DFT results

ordered W₀.₅Mo₀.₅S₂ [P3̄m1, trigonal], V_Mo×, 48-atom supercell by PBE+D3(BJ) → avg. 1NN radial relaxation around the defect (+ outward, − inward) -0.016 angstrom, largest host-atom relaxation distance 0.029 angstrom